Simulation summary

Calculations on a C atom (in C8H23N2Si; bonded to 3 H and C; one of 4 alike) of reacted SiH2(NEt2)2 (turned into C8H23N2Si (with H from the slab, on Ga and O)) on a-InGaZnO4 functionalized with OH at 6.9 groups/nm² (surface coverage 0.43 nm⁻²) with PBEsol ΔSCF on r²SCAN+rVV10 geometries (remark: its lab check passed, but had no case like this; one small patch, and a learned potential made the glass; the surface is metastable, as it has a lower form; other products may be lower) yield a BE(C 1s) relative to E_vac of the surface prior to adsorption (single-line experimental calibration) of 289.81 eV.
Calculations on CH2CHC(ads) → CHCHC(ads) + H(ads) on Al/Cu-terminated θ-CuAl2(101) with harmonic transition-state theory on RPBE//rev-vdW-DF2 (remark: the surface itself rearranges) yield a log10 of the forward rate constant in s⁻¹ at 200 °C of 1.2, a log10 of the forward rate constant in s⁻¹ at 300 °C of 3.3, a log10 of the forward rate constant in s⁻¹ at 400 °C of 4.8 and a log10(k_rev/s⁻¹) at 300 °C, per site at unit coverages of 4.6.
With PBEsol ΔSCF on r²SCAN+rVV10 geometries, we obtain for an O atom (in C5HF6O2; bonded to C, and to Hf of the surface) of reacted hexafluoroacetylacetone (enol) (split into C5HF6O2 (on Hf) and H (on O)) on aminated monoclinic HfO2(001) slab with 3.8 NH2 and 3.8 OH per nm², both in bridge sites (surface coverage 0.95 nm⁻²) (remark: its lab check passed, but had no case like this; the surface is metastable, as it has a lower form; other products may be lower) a BE(O 1s) relative to E_vac of the surface prior to adsorption (single-line experimental calibration) of 536.40 eV and a ΔBE(O 1s) vs. the substrate peak of 1.59 eV.
With r²SCAN+rVV10//rev-vdW-DF2, we obtain for SiH2CH3 adsorbed on Si-terminated tetragonal MoSi2(112) precovered with 3.6 (Cp) per nm² (1.65 nm² surface supercell) (remark: the same calculation in rev-vdW-DF2 missed its lab check on clean surfaces; the layer rearranges into a higher form than its reference, and a lower one may exist; the search may have missed a lower arrangement of the layer; the clean surface's cell may differ in width) a coverage-induced change in adsorption energy from the clean surface (positive if weaker) of 0.66 eV.
Calculations on a near-interface Si dangling bond with three C back-bonds at nitrided SiO2 on polar-face 4H-SiC (0.7 Å into the 4H-SiC from interface 1, the Si face, (0001), of 4H-SiC against nitrided SiO2, total charge -1, reaction: Si-H → bare Si + H in a nearby bond) with HSE06 hybrid DFT (remark: one path at one site in one model; this method missed its lab check) yield an energy of the transition state relative to the neutral passivated site alone and an electron at the conduction edge of 4H-SiC of 4.33 eV and an energy of the final state relative to the neutral passivated site alone and an electron at the conduction edge of 4H-SiC of 4.29 eV.
Calculations on an O atom (neighbours Zn at 1.88 Å (which has 4 O), Zn at 1.96 Å (3 O), Ga at 1.98 Å (6 O), Zn at 2.09 Å (4 O); 2.62 Å from the defect) at interstitial H (charge -1; as H on metal; nearest metals Zn at 1.6 Å, Zn at 1.8 Å, Zn at 2.9 Å, In at 3.3 Å and Ga at 3.5 Å) in amorphous 1:2:1 indium-gallium-zinc oxide with HSE06 ΔSCF on r²SCAN geometries (remark: not checked against measurements; a learned potential made the glass; usually not the lowest form at this charge; includes a lasting rearrangement of the glass; without the cell's charged background, about 0.2 eV higher per unit of positive charge) yield an oxygen 1s core-level binding energy minus its mean value in the film without defects of -0.25 eV.
Calculations on vanadium on the Si site neighboring B on the C site in 4H-CSi (4H polytype, charge -1, spin 1/2, on the quasi-cubic site of C and the quasi-cubic site of Si, about Cs symmetry, nucleus: V with 3 C at 1.97 to 1.98 Å and 1 B at 2.00 Å, part of the defect and with the most spin) with HSE06 hybrid DFT (remark: not checked against measurements; a mean over unlike nuclei or directions; sensitive to the k-mesh) yield a ⁵¹V quadrupolar coupling constant of -6.89 MHz and an electric field gradient asymmetry parameter of 0.37.
Calculations on a single Co adatom on Mo(110) with Pd in a quarter of its top layer with transition-state theory on PBEsol with r²SCAN+rVV10's prefactor (remark: not checked against measurements; functionals disagree on its spin; the added element's arrangement is assumed) yield a rate constant k_hop(25 °C) per path, easiest direction of 0.0022 s⁻¹, a rate constant k_hop(100 °C) per path, easiest direction of 2.4 s⁻¹, a rate constant k_hop(250 °C) per path, easiest direction of 7100 s⁻¹ and a rate constant k_hop(400 °C) per path, easiest direction of 600000 s⁻¹.
Calculations on an O atom (bonded to 2 Ga and 2 Zn; 3.68 Å from the defect) at interstitial H (charge +1; as a hydroxyl; nearest metals Ga at 2.4 Å, Zn at 2.4 Å, Ga at 3.0 Å, Zn at 3.1 Å and Zn at 3.5 Å) in amorphous Ga-Zn mixed oxide with a molar Ga-to-Zn ratio of 1:1 with r2SCAN meta-GGA (remark: such values missed their lab check; a learned potential made the glass) yield a C_Q(¹⁷O) of 2.43 MHz and a quadrupolar asymmetry parameter ηQ of 0.73.
Calculations on the reaction Al(N(CH3)2)3* + Ni(tmeda)Cl2* → Al(N(CH3)2)3Cl* + Ni(tmeda)Cl* on Al-terminated NiAl(100) (tmeda: tetramethylethylenediamine) with optB88-vdW//rev-vdW-DF2 (remark: this method puts whole depositions too far uphill) yield a ΔE_rxn (species adsorbed separately) of -0.11 eV.
With DFT (PBEsol), we obtain for the band of the Si-O stretch of OH bonded to Si (mixed with the bend of OH bonded to Si; motion of the slab's own bonds; the lower in wavenumber of 2 such; 3 modes per cell) at the reacting site before the step Al-O-H* + HfCl4 → Al-O-HfCl3* + HCl (earlier: AlMe3 monomer binds at O-H and loses Me as CH4, then H2O replaces the grafted group's Me with OH, releasing CH4 (twice)) on (101) surface of α-cristobalite SiO2 with 4.9 Q³ silanols/nm² (1.6 nm² supercell) a mean length of the bonds involved in the stretch of 1.645 Å.
Calculations on an O atom (bonded to 3 In; to 3 In and 1 Ga without the defect; 3.76 Å from the defect) at an O vacancy (charge +2; the missing O was bonded to 3 In and 1 Ga; nearest metals In at 2.2 Å, In at 2.3 Å, Ga at 2.4 Å, In at 2.5 Å and In at 3.3 Å) in amorphous In-Ga-Zn oxide (In:Ga:Zn = 2:1:1) with LAK on r²SCAN geometries (remark: such values missed their lab check; a learned potential made the glass) yield a C_Q(¹⁷O) of 4.89 MHz.
With LAK ΔSCF on r²SCAN geometries, we obtain for an In atom (with a share of the trapped electrons; neighbours O at 2.13, 2.16 and 2.18 Å; nearest metal Zn at 2.53 Å; 2.2 Å from the defect) at an O vacancy holding one H (charge -1; as H on metal; the missing O was bonded to 2 In and 2 Zn; nearest metals Zn at 2.1 Å, In at 2.2 Å, In at 2.3 Å, Zn at 2.8 Å and Zn at 3.0 Å) in amorphous In-Zn oxide (In:Zn = 1:3) (remark: not checked against measurements; a learned potential made the glass; it may ionize in a larger cell; metals trap two of the electrons, and in HSE06 such forms are almost never as stable as charge +1; without the cell's charged background, about 0.2 eV higher per unit of positive charge) an indium 3d core-level binding energy minus its mean value in the film without defects of -0.44 eV.
With DFT (PBEsol), we obtain for ZnSe (F-43m) (in shear on (111) along [1-10], other stresses relaxed) a true shear stress τ at γ = 1.4% of 0.30 GPa, a true shear stress τ at γ = 3.5% of 0.76 GPa, a true shear stress τ at γ = 7% of 1.50 GPa, a true shear stress τ at γ = 10.5% of 2.18 GPa, a true shear stress τ at γ = 14% of 2.78 GPa and a true shear stress τ at γ = 17.5% of 3.30 GPa.
With DD-r²SCAN, we obtain for the S-C pair (S_N–C_N) in cubic BN (ground-state configuration in each charge state) (remark: not checked against measurements) a lowest diagonal component of the elastic dipole tensor in its principal axes, for charge state +1 and a Fermi level at the valence band edge (positive if it swells the crystal) of 21.6 eV, a P2 (principal elastic dipole components ordered P1 ≤ P2 ≤ P3, positive = expansive), q = +1, EF = E_VBM of 30.8 eV and a largest elastic dipole eigenvalue at charge +1, Fermi energy at the valence-band maximum (positive if the lattice expands) of 32.3 eV.
With PBEsol on HSE06 geometries, we obtain for an In vacancy with added 3 H (charge +6; 3.0 Å into the amorphous In2O3 from the interface; nearest its centre are H at 0.9 Å, O at 1.0 Å and O at 2.0 Å) in a stack of bilayer of a-HfO2 on top of a-In2O3 (remark: atoms' shifts narrowly missed their lab check; one small model of the interface; includes a wider rearrangement of the stack; an unsure alignment) an initial-state contribution to the defect-induced O 1s binding-energy shift of an atom 1.0 Å from the defect's center of 1.69 eV, an initial-state contribution to the defect-induced O 1s binding-energy shift of an atom 2.0 Å from the defect's center of 2.63 eV, an initial-state contribution to the defect-induced In 3d binding-energy shift of an atom 2.1 Å from the defect's center of 0.98 eV, an initial-state contribution to the defect-induced O 1s binding-energy shift of an atom 2.2 Å from the defect's center of 4.81 eV, an initial-state contribution to the defect-induced O 1s binding-energy shift of an atom 2.3 Å from the defect's center of 1.20 eV and an initial-state contribution to the defect-induced O 1s binding-energy shift of an atom 2.8 Å from the defect's center of 3.14 eV.
With r²SCAN on HSE06 geometries, we obtain for the Fe-B pair (Fe_Ga–B_Ga) in wurtzite GaN (P63mc) (charge 0, spin 5/2, about C1 symmetry, nucleus: Ga with 4 N at 1.95 to 1.96 Å, 3.24 Å from the atom with the most spin) (remark: the isotropic part lacks core polarization; in a test radical the isotropic part was over 25% off the all-electron value) a gallium-69 contact hyperfine constant of 6.91 MHz and a ⁶⁹Ga anisotropic hyperfine parameter b (A∥ = a + 2b) of 1.01 MHz.
With harmonic transition-state theory on rev-vdW-DF2, we obtain for the decomposition of Si2Cl6* to SiCl2SiCl3* + Cl* over silicon-terminated NbSi2(10-12) with preadsorbed iodine (5.2 atoms/nm²) (1.53 nm² surface supercell) (remark: this method missed its lab check on clean surfaces' barriers; DFT didn't follow the whole path; may be too fast, as any rise to the separated fragments isn't counted) a log10 of the forward rate constant in s⁻¹ at 200 °C of -0.3, a log10 of the forward rate constant in s⁻¹ at 300 °C of 1.8, a log10 of the forward rate constant in s⁻¹ at 400 °C of 3.3 and a log10 of the reactive sticking probability at 300 °C, assuming no blocking by the layer of -10.5.
With r²SCAN+rVV10, we obtain for Ge(100)-(2×1), with one H on each dimer atom, after replacing 0.8 H per nm² by Br (1.28 nm² cell) a mean QTAIM (Bader) atomic charge in the starting surface, surface Ge subsequently bonded to 1 added Br of 0.31 e, a mean net atomic charge (Bader) after modification, surface Ge with 1 added Br neighbours of 0.37 e, a dbb(Ge–Ge), mean over intact back bonds, before modification, surface Ge bonded to 1 added Br of 2.463 Å and an average backbond length to Ge after the modification for surface Ge bound to 1 of the added Br (intact backbonds only) of 2.468 Å.
Calculations on an N atom (in C12H29N3Ta; bonded to 2 C and Ta; N-C 1.46 to 1.47 Å, N-Ta 2.02 Å) of the adsorbed product of the step O-H* + Ta(NtBu)(NEt2)3 → O-Ta(NtBu)(NEt2)2* + HNEt2 on hydroxylated m-ZrO2(-111) slab with 4.5 bridge-bonded OH per nm² of surface (surface coverage 0.75 nm⁻²) with r²SCAN ΔSCF on r²SCAN+rVV10 geometries (remark: not checked against measurements; the product may have lower forms) yield a shift in N 1s binding energy relative to N bonded to 2 C and Ta in gaseous TBTDET of -0.51 eV, an initial-state part of the N 1s shift (relative to N bonded to 2 C and Ta in gaseous Ta(NtBu)(NEt2)3) of 0.46 eV and a final-state (screening) part of the N 1s shift (relative to N bonded to 2 C and Ta in gaseous Ta(NtBu)(NEt2)3) of -0.97 eV.
Calculations on an ordered monolayer of the phosphonic acid C8H19O3P (R-PO(OH)2 → RPO3* + H2, R = octyl) on bare Al(111) (4.84 molecules per nm², 1 per cell) with rev-vdW-DF2 (remark: not checked against measurements; a thicker slab binds a little more weakly; the molecules pull a cation off the surface, and may etch it) yield a grafting energy per molecule from the vapour onto the ungrafted surface (favourable when negative) of -4.47 eV and a ΔE_rxn per unit area (vs uncoated surface + gas, negative if exothermic) of -21.6 eV/nm².
With RPBE//r²SCAN+rVV10, we obtain for the etch step *OH + *OH → *O + H2O(g) (H2O forming from OH and a neighbouring OH; once the site has reacted with 2 HCl) on clean (001)-oriented slab of monoclinic WO3 (surface unit cell of 1.08 nm²) (remark: not checked against measurements; the initial surface may have a lower form) a ΔEr for forming the separated products of 0.43 eV.
With r²SCAN on r²SCAN+rVV10 geometries, we obtain for a Zr atom (in Cl3Zr; bonded to 3 Cl, and to 2 F of the surface) of reacted ZrCl4 (split into Cl3FZr (with F from the slab, on F) and Cl (on Si)) on fluorine-passivated Si(111) surface with one F per outermost Si atom (surface coverage 0.87 nm⁻²) (remark: an idealized termination; other products may be lower; less sure, as electrons probably drifted into a level that the hole pulls down) a Bader atomic charge q(Zr) in the core-hole final state, hole charge counted of 2.41 e and a core-hole-induced increase in the adsorbate's Bader electron count (overestimates CT) of 0.27.
Calculations on the reaction Ru(Me-amd)2(CO)2* → Ru(Me-amd)2(CO)* + CO* on Ru(0001) precovered with 1.3 Me-amd per nm² (1.59 nm² cell, Me-amd: N,N'-dimethylacetamidinate) with harmonic transition-state theory on RPBE//rev-vdW-DF2 (remark: the search may have missed a lower arrangement of the layer; may be too fast, as any rise to the separated fragments isn't counted) yield a log10 of the forward rate constant in s⁻¹ at 200 °C of 11.3, a log10 of the forward rate constant in s⁻¹ at 300 °C of 11.7, a log10 of the forward rate constant in s⁻¹ at 400 °C of 12.0 and a log10 of the reactive sticking probability at 300 °C, assuming no blocking by the layer of -13.1.
Calculations on the vacancy-Al pair (V_O–Al_Y) in C-type O3Y2 (charge -1, spin 1/2, on the Y site with 6 O at a mean 2.28 Å, about C1 symmetry, nucleus: Al with 2 O at 1.80 to 1.81 Å, part of the defect, 3.31 Å from the atom with the most spin) with HSE06 hybrid DFT (remark: the isotropic part lacks core polarization) yield an a_iso(²⁷Al) of -117 MHz and an axial part b of the aluminum-27 hyperfine interaction (A∥ = A_iso + 2b) of 16.6 MHz.
With r²SCAN+rVV10, we obtain for Hf0.5Zr0.5O2:Sc (Pca2₁, 12.5% cation-site substitution, 3.12% of O sites vacant for charge balance) ((001) film, equibiaxial strain 0%, one SQS realization, cell contents Hf14Zr14Sc4O62) an effective coordination number of Hf of 6.7 and an average bond length lav of Zr of 2.137 Å.
With optB88-vdW//rev-vdW-DF2, we obtain for BCl3 adsorbed on Rh(100) (remark: the same calculation in rev-vdW-DF2 missed its lab check on binding energies) a Gibbs adsorption energy within the harmonic approximation at 200 °C and 10 Pa of -0.33 eV, a Gibbs adsorption energy within the harmonic approximation at 300 °C and 10 Pa of -0.08 eV and a Gibbs adsorption energy within the harmonic approximation at 400 °C and 10 Pa of 0.16 eV.
With HSE06-D3(BJ)//r²SCAN+rVV10, we obtain for the reaction Hf* + F* + CH3OH(g) → Hf(OCH3)* + HF(g) at the added Hf atom (originally bonded to 6 F) on (100) HfF4 with one additional HfF4 unit (surface unit cell of 1.52 nm²) (remark: not checked against measurements) a ligand-uptake reaction energy of 0.11 eV.
With DD-PBE0, we obtain for a substitutional nitrogen impurity (N_O) in an amorphous oxide of Ga and Zn in the atomic ratio 1:2 (mean of the values at the individual sites) (remark: a learned potential made the glass; not checked against measurements, and a related check on crystals missed) a (−1/+1) CTL below the CBM of 1.77 eV and a (−1/+1) CTL above the VBM of 2.21 eV.
With harmonic transition-state theory on rev-vdW-DF2, we obtain for Cl–H bond cleavage in HCl* on Si-terminated Mo3Si(110) precovered to 8.9 C per nm² (1.35 nm² surface supercell) (remark: this method missed its lab check on clean surfaces' barriers; the surface itself rearranges; may include a further rebuilding of the surface; any barrier to entering the layer is left out) a log10 of the reactive sticking probability at 300 °C, assuming no blocking by the layer of -0.7.
With r2SCAN meta-GGA, we obtain for the C-C pair (C_Al–C_Al) in alpha-Al2O3 (R-3c) (charge +4, Ci symmetry, local vibrational mode: the 4th highest of 6, shared by the defect's C and C) a fraction of the mode's kinetic energy on one of the two C atoms of the defect of 0.39, an E_kin(atom)/E_kin(mode) for the other of the two C atoms in the defect of 0.36, a fractional contribution to the mode's kinetic energy from the largest contributor of 4 oxygen atoms 1.32 Å from the defect's carbon of 0.06, a mode kinetic energy fraction on O at 1.32 Å from the defect C atom (2nd highest value among 4 such neighbors) of 0.06, a kinetic energy distribution (KED) fraction for the 3rd most contributing of 4 O atoms located 1.32 Å from the defect C of 0.05 and a mode kinetic energy fraction on the 4th largest contributor of the 4 O neighbours 1.32 Å from the defect's C of 0.04.
Calculations on a hydroxyl's O at interstitial H (charge -1; with two electrons trapped on metals) in amorphous Ga-Zn mixed oxide with a molar Ga-to-Zn ratio of 1:5 with HSE06 ΔSCF on r²SCAN geometries (remark: a learned potential made the glass; without the cell's charged background, about 0.2 eV higher per unit of positive charge; some sites may ionize in a larger cell; most sites include a lasting rearrangement of the glass; most sites are probably less stable than at charge +1) yield a mean O 1s core-level binding-energy shift over 30 sites (relative to the O mean in the defect-free film) of 1.11 eV, a XPS binding-energy shift of O 1s from the oxygen average in the defect-free film (lowest value among 30 sites) of 0.41 eV, a shift in O 1s core-electron binding energy (ΔCEBE) from the O average of the film without defects, maximum of 30 sites of 2.02 eV, a chemical shift of the O 1s binding energy with respect to its average in the defect-free film, averaged over the 5 O atoms bound to 1 Ga and 1 Zn of 1.09 eV, a chemical shift of the O 1s binding energy with respect to its average in the defect-free film, averaged over the 3 O atoms bound to 1 Ga and 2 Zn of 1.46 eV and a ΔEB(O 1s) relative to the O average in the defect-free film (mean of the 20 sites coordinated to 3 Zn) of 1.12 eV.